* Cl-covered Au(111) at a coverage of 20.6 Cl atoms/nm², starting from the clean surface, 0.87 nm² cell: r2SCAN+rVV10 (remark: a lower structure may exist; a rebuilt layer, which a real surface needn't reach) number of broken back bonds per cell 32